Simulation summary

Crystal	System	Method	Remark	Binding energy of the occupied level numbered 4 from the HOMO, degenerate sets counted once [eV]	Binding energy of the occupied level numbered 5 from the HOMO, degenerate sets counted once [eV]
gaseous FCN	name: cyanogen fluoride	G0W0@ωB97X-D3(BJ)//ωB97X-D3(BJ)	not checked against measurements	23.2	29.6